DFT results

compound & system & functional & remark & result \\
\hline
(101) face of α-cristobalite SiO$_2$, hydroxylated with 4.9 single silanols per nm², then loaded with 4.9 HCl per nm² & one impact of a neutral 25 eV Ar atom, incidence along the normal, b = 1.42 Å to Cl at height 2.3 Å above the top and b = 0.07 Å to H at height 0.8 Å above the top, aimed 0.1 Å from the highest Si atom, slab at 0 K, depths referenced to the host's highest atom, positive below, negative above & r2SCAN molecular dynamics & one trajectory, not a mean & depth of the projectile (at 33.9 fs) -2.48 Å; depth of the projectile (at 41.4 fs) -1.96 Å; depth of the projectile (at 87.5 fs) -0.69 Å; depth of the projectile (at 161.7 fs) -0.13 Å; depth of the projectile (at 304.7 fs) -1.75 Å; depth of the projectile (at 443.7 fs) -3.66 Å \\
β-Si$_3$N$_4$(0001) with F and NH coverages of 6.0 and 6.0 nm⁻² & one impact of a neutral 25 eV Ar atom, incident at 90° to the surface plane, undeflected path 0.15 Å from H and 0.52 Å from N, respectively 0.7 Å above and 0.2 Å below the highest host atom, depth positive below that atom, target temperature 0 K & r2SCAN molecular dynamics & the slab is thin for this impact; one trajectory, not a mean & depth of the projectile (at 40.6 fs) -0.52 Å; depth of the projectile (at 74 fs) -0.32 Å; depth of the projectile (at 102.5 fs) -0.83 Å; depth of the projectile (at 123.4 fs) -1.39 Å; depth of the projectile (at 161 fs) -2.55 Å; depth of the projectile (at 178.7 fs) -3.12 Å \\
single-layer WSe$_2$ & one impact of a neutral 15 eV Ar atom, at normal incidence, trajectory 0.51 Å from the outermost Se and 1.48 Å from W lying 1.7 Å below the top, 0 K substrate, depths referenced to the uppermost host atom, positive downward, negative above it & r2SCAN molecular dynamics & one trajectory, not a mean & depth of the projectile (at 56.8 fs) -1.73 Å; depth of the projectile (at 71.9 fs) -2.19 Å; depth of the projectile (at 86.4 fs) -2.71 Å; depth of the projectile (at 100.4 fs) -3.25 Å; depth of the projectile (at 114.4 fs) -3.79 Å \\
hydroxylated monoclinic HfO$_2$($\bar{1}$11) with 2.3 terminal OH and 2.3 bridging OH per nm², after 4.6 exchanges per nm² of OH for Cl & one impact of a neutral 25 eV Ar atom, incident at 90° to the surface plane, undeflected path 0.71 Å from Cl and 0.86 Å from Hf, respectively 1.5 Å above and 0.8 Å below the highest host atom, depth positive below that atom, target temperature 0 K & r2SCAN molecular dynamics & one trajectory, not a mean & depth of the projectile (at 1.2 fs) -5.08 Å; depth of the projectile (at 7.1 fs) -4.43 Å; depth of the projectile (at 13 fs) -3.79 Å; depth of the projectile (at 19 fs) -3.17 Å; depth of the projectile (at 24.2 fs) -2.74 Å; depth of the projectile (at 27.2 fs) -2.55 Å \\
Cl-passivated 2×1 Ge(100) surface with each dimer atom capped by a single Cl & one impact of a neutral 25 eV Ar atom, incidence normal to the surface, impact site 0.1 Å from the uppermost Ge atom, passing 0.70 Å from Cl sitting 2.0 Å above the top and 0.10 Å from Ge sitting at the top, target at 0 K, depths relative to the host's topmost atom, positive down & r2SCAN molecular dynamics & one trajectory, not a mean & depth of the projectile (at 1.2 fs) -5.65 Å; depth of the projectile (at 7.1 fs) -5.00 Å; depth of the projectile (at 13 fs) -4.35 Å; depth of the projectile (at 19.3 fs) -3.71 Å; depth of the projectile (at 25.5 fs) -3.22 Å; depth of the projectile (at 29.5 fs) -3.02 Å \\
initially bare Si(100), with buckled dimers (p(2×2)), after adding 13.5 F per nm² & one impact of a neutral 25 eV H atom, incident along the normal, aimed at a point 0.1 Å from the highest Si atom, on a line that passes 1.30 Å from F 0.8 Å above the top and 1.50 Å from F 0.6 Å above the top, slab at 0 K, depths below the host's highest atom, negative above it & r2SCAN molecular dynamics & the pseudopotentials make the closest collision's repulsion too low; one trajectory, not a mean & depth of the projectile (at 5.7 fs) -1.16 Å; depth of the projectile (at 6.7 fs) -1.79 Å; depth of the projectile (at 7.7 fs) -2.41 Å; depth of the projectile (at 8.6 fs) -3.02 Å \\
GaN(0001), with three Cl for every four top Ga atoms & one impact of a neutral 15 eV Ar atom, incident along the normal, aimed at a point 0.1 Å from the highest Ga atom, on a line that passes 1.78 Å from Cl 1.8 Å above the top and 1.85 Å from Cl 1.8 Å above the top, slab at 0 K, depths below the host's highest atom, negative above it & r2SCAN molecular dynamics & one trajectory, not a mean & depth of the projectile (at 1.3 fs) -5.04 Å; depth of the projectile (at 8.9 fs) -4.39 Å; depth of the projectile (at 16.6 fs) -3.74 Å; depth of the projectile (at 24.8 fs) -3.10 Å; depth of the projectile (at 30.4 fs) -2.72 Å; depth of the projectile (at 34.6 fs) -2.48 Å \\
self-standing graphene sheet & one impact of a neutral 50 eV Ar atom, θ$_i$ = 75° from the normal, impact parameters b$_1$ = 1.77 Å and b$_2$ = 1.39 Å (both top-layer C), T$_s$ = 0 K, depth = 0 at the topmost host atom, negative above & r2SCAN molecular dynamics & one trajectory, not a mean & depth of the projectile (at 0.8 fs) -3.48 Å; depth of the projectile (at 5 fs) -3.31 Å; depth of the projectile (at 9.2 fs) -3.14 Å; depth of the projectile (at 13.4 fs) -2.98 Å; depth of the projectile (at 17.6 fs) -2.81 Å; depth of the projectile (at 21.8 fs) -2.65 Å \\